First-principles data

When FrYO$_2$ (11$\bar{2}$0) in P6$_3$/mmc, #194 (7.1 Å thick film) is calculated with HISS, the calculated smallest direct gap is 3.378 eV. When ZrPd$_2$Al$_5$ (100) in I4/mmm, #139 (8.2 Å thick film) is calculated with BEEF-vdW (remark: doubtful: it includes the strain energy of another functional's geometry), the surface energy is 1.7 J/m². We ran MACE-MPA-0 (machine-learned potential) on Rb$_2$RuI$_6$ (111) in Fm$\bar{3}$m, #225 (19.1 Å thick film) and found that its surface energy is 0.0 J/m². When a neutral Cd-on-Te antisite (site 3 of 5) in Cd2Zn3Te5 in R3m (40-atom cell, from the pure elements) is calculated with SevenNet-l3i5+D3(BJ) (machine-learned potential), the formation energy is 1.9 eV. We ran r2SCAN+rVV10 on the point defect $\mathrm{Pb_{Al}}$ in KAg$_2$AlF$_6$ in R$\bar{3}$, #148 (substitution level 1/4) and found that its substitution energy is 7.5 eV. We ran optB88-vdW on the point defect $\mathrm{Se_{i}}^{0}$ in ZrReSe$_4$ in P$\bar{1}$, #2 (supercell size: 36 atoms) and found that its density of states within about 0.4 eV of the Fermi level is 0.418 states/eV per atom. We ran HSE06 hybrid DFT on the point defect $\mathrm{Cd_{Bi}}$ in Bi$_2$Ge$_3$O$_9$ in P6$_3$/m, #176 (substitution level 1/4) and found that its calculated widest gap near the Fermi level is 3.350 eV, its calculated gap between filled and empty levels is 0.441 eV, its net spin moment of the cell is 1 μB and its largest spin moment on one atom is 0.162 μB. When TiGeO$_4$ (100) in I$\bar{4}$m2, #119 (5.6 Å thick film) is calculated with DFT-LDA (remark: doubtful: it includes the strain energy of another functional's geometry), the surface energy is 1.0 J/m².